Calculated properties

CuCoGe [P-62m]; PET-OMat-S (machine-learned potential); bulk modulus: 145 GPa
Cd<sub>2</sub>Zn<sub>2</sub>SeTe<sub>3</sub> [P-4m2]; PBEsol+D3(BJ); volume: 28.2 A^3/atom
CuZnGa<sub>2</sub> [Cmcm], -3% biaxial strain parallel to (010), zero out-of-plane strain; GGA-PBEsol; density of states N(E) averaged over approximately E<sub>F</sub> ± 0.2 eV: 0.254 states/eV per atom; strain energy E<sub>s</sub>: 18.45 meV per atom; average in-plane stress (tensile positive): -6.758 GPa
La<sub>2</sub>Rh<sub>3</sub>Cd [R-3m]; HSE; single-crystal elastic constant C33: 222.4 GPa; single-crystal elastic constant C44: 26.90 GPa; VRH Poisson's ratio: 0.349; longitudinal acoustic velocity (polycrystalline average): 3.918 km/s; shear sound speed (polycrystalline): 1.888 km/s; Θ<sub>D</sub> (elastic): 231.9 K
Na<sub>2</sub>CdBr<sub>4</sub> [Cmmm], uniaxially strained by -2.25% along [001]; DFT-LDA; calculated smallest direct gap: 3.002 eV
Ir8Ni [I4/mmm], at 5 GPa; GGA-PBEsol; volume: 13.6 A^3/atom
SnSi5N8 [Pm], +2.25% shear strain between [010] and [001]; HSE; strong-absorption edge at α = 10 × 10⁴ cm⁻¹: 5.894 eV; power reflection coefficient at 589 nm: 10.97 %; refractive index at 589 nm: 1.990; extinction coefficient at 589 nm: 0.000; refractive index at 193 nm: 2.427; extinction coefficient at 193 nm: 0.248
PbGe<sub>3</sub>S<sub>2</sub>Te<sub>2</sub> [R-3m]; MACE-MPA-0 (machine-learned potential); bulk modulus: 51 GPa